Calculated properties

MgAl2Se4 (R-3m) by HSE06 => calculated minimum direct band gap 2.09 eV, calculated electronic band gap E_g with SOC included 1.94 eV, calculated lowest direct energy gap with spin–orbit effects 1.94 eV
KBaInF6 (P-31c) by r²SCAN shifted to the HSE06 gap => zero-frequency electronic refractive index 1.45, electronic contribution to the dielectric constant 2.09, real refractive index (589 nm) 1.45, birefringence Δn at long wavelengths 0.028, double refraction for 589 nm light 0.029, Abbe value 86
Rb4NaZn3F12 (Im-3m) by r2SCAN => Zn-3d N(E_F) per eV per Zn atom 0.70, F-2p N(E_F) per eV per F atom 0.36
CaIrIn2Ga2 (Pmma) by r2SCAN => enthalpy of formation -0.55 eV per atom
La2RhPt (Amm2) by r2SCAN => enthalpy of formation -1.04 eV per atom
Y5Bi4S (I4/m) by r²SCAN+rVV10 => C16 18.7 GPa
Ca3Ni6As5 (Pmmn) by r2SCAN => V/N 16.2 Å³ per atom
Y3Pd4In7 (C2/m) by r2SCAN => reflectance at 450 nm 48 %, reflectance at 550 nm 61 %, reflectance at 633 nm 66 %, reflectance at 650 nm 66 %